First-principles data

Within r2SCAN ΔSCF on r2SCAN+rVV10 geometries, a surface Rh atom (bonded to 9 Rh, and to C of the adsorbate; 0.1 Å above the adsorbate-free surface's top heavy atom; one of 2 alike) beside the adsorbed product of the step Cu(acac)2 → Cu(acac)* + acac* on adsorbate-free Rh(111) (at a coverage of 1.01/nm²) (remark: its lab check passed, but had no case like this; the product may have lower forms) is found to have a Rh 3d5/2 core-level binding energy (CLBE, Fermi-level reference, aligned to one measured peak) of 306.97 eV, a ΔBE(Rh 3d5/2) vs. the substrate peak of -0.25 eV, an initial-state Rh 3d5/2 chemical shift referenced to the substrate signal of -0.50 eV and a final-state (screening) contribution to the Rh 3d5/2 binding energy shift from the substrate line of 0.25 eV.